Computed values

When monoclinic La1 Na1 Pb2 Se5 Sn1 (Cm) (gap: HSE06, wavelength: 365, period: 100, width: 30, height: 150) is calculated with r2SCAN with the gap of HSE06, with independent particles, the film n at 365 nm is 3.83 and the film k at 365 nm is 2.27.
When hexagonal In1 N2 W1 (P6̄m2) is calculated with DFT-PBEsol, the mass density is 10.52 g/cc, the E_compound − E_competing phases is 21 meV/atom and the density of states at the Fermi level is 0.18 per eV per atom.
We ran G₀W₀@r2SCAN on ScReC2 (P63/mmc) and found that its τ_e at 2 eV (G₀W₀) is 30.1 fs, its inelastic mean free path (IMFP) of 2 eV electrons from G₀W₀ is 12.0 nm and its inelastic mean free path (IMFP) of 5 eV electrons from G₀W₀ is 1.1 nm.
We ran DFT-r2SCAN on the (011̄5) facet of rhombohedral Hf1 Mo1 Nb4 Ti2 (R3m) and found that its surface energy per unit area is 2.28 J/m2.
We ran r2SCAN+U on the (310) facet of tetragonal Ni2 O9 Zn5 (I4₁/acd) (spin polarization neglected) (remark: may be polar) and found that its surface energy per unit area is 1.26 J/m2.
We ran r2SCAN+rVV10 on CdScTe (P4/nmm) and found that its intraband plasma frequency for a-axis polarisation is 4.48 eV, its plasma frequency ω_p along b is 4.48 eV, its c-axis plasma frequency is 3.81 eV and its max. eigenvalue of the ω_p tensor is 4.48 eV.
When the (010) surface of YTaIr2Sb2 (Pmn21) is calculated with DFT-r2SCAN, the IP is 3.35 eV.
When the (112̄0) facet of wurtzite cadmium(II) telluride is calculated with DFT-r2SCAN, the surface energy per unit area is 0.23 J/m2.
We ran r2SCAN+rVV10 on monoclinic Au1 Ba2 P1 (P2₁/m) and found that its mean atomic volume is 32.0 Å³ per atom.
We ran r2SCAN+rVV10 on orthorhombic Cs₂ZnBr₄ (caesium tetrabromozincate) (Pnma) and found that its E_f is -1.68 eV/atom.
We ran DFT-r2SCAN on orthorhombic Cu1 In1 S1 Se1 (I2₁2₁2₁) and found that its bulk modulus B is 67 GPa.
We ran DFT-r2SCAN on Cs2AgAl3Te6 (C2/c) and found that its mean atomic volume is 37.3 Å³ per atom.
We ran DFT-r2SCAN on hexagonal Bi3 Cu1 In1 Pt4 (P6̄m2) and found that its modulus of rigidity is 31 GPa and its modulus of elasticity is 86 GPa.
We ran DFT-HSE06 on trigonal Li1 Nb2 Rb1 Se4 (P3̄m1) and found that its minimum vertical separation between the two lowest conduction bands near the CBM (HSE06, up to 5 eV) is 0.03 eV and its HSE06-calculated limited DOS effective mass of electrons is 3.23 m₀.
When orthorhombic Be1 Ge1 N2 (Pmc2₁) is calculated with DFT-r2SCAN, the lattice thermal conductivity along the a axis at room temperature from the Boltzmann transport equation with r2SCAN is 127.39 W m-1 K-1, the lattice thermal conductivity along the b axis at room temperature (BTE, r2SCAN) is 64.32 W m-1 K-1, the r2SCAN BTE lattice thermal conductivity along c at room temperature is 68.83 W m-1 K-1, the phonon MFP at 50% of cumulative κ_L at room temperature from the Boltzmann transport equation with r2SCAN is 194.8 nm, the isotope-pure κ_ph at room temperature, averaged over directions (BTE, r2SCAN) is 109.13 W m-1 K-1 and the fractional four-phonon contribution to the inverse lifetime of heat-carrying phonons at room temperature from Boltzmann transport theory at the r2SCAN level is 1.0 %.
We ran r2SCAN with the gap of HSE06, with independent particles on tetragonal Ba₂YNbO₆ (barium yttrium niobate) (I4/m) and found that its film k at 193 nm is 1.24 and its film n at 193 nm is 2.20.
When orthorhombic Al6 Os1 Ru1 (Cmmm) is calculated with DFT-HSE06, the theoretical band-gap energy is 0.63 eV.
When orthorhombic Ge1 O4 Ra2 (Pnma) is calculated with DFT-r2SCAN, the bulk modulus B is 67 GPa.
We ran DFT-r2SCAN on Cs2YBiTe (Pbcm) and found that its E_f is -1.09 eV/atom.
When LiTe2 (I4/mmm) is calculated with vdW-DF3-opt2, the mean atomic volume is 26.2 Å³ per atom.
We ran DFT-r2SCAN on MAX-phase V₂GaN and found that its total magnetic moment per atom is 0.00 μ_B/atom.
When triclinic Be3 P4 Se1 Sn2 (P1) is calculated with DD-r2SCANH with spin-orbit coupling, the theoretical band-gap energy is 1.90 eV.
We ran r2SCAN with spin-orbit coupling on trigonal HgSe (mercuric selenide) (P3̄m1) and found that its E_inv (r2SCAN, negative for inverted bands) is -0.25 eV.
When ScHf3C4 (Pm-3m) is calculated with DFT-PBEsol, the mean atomic volume is 12.2 Å³ per atom.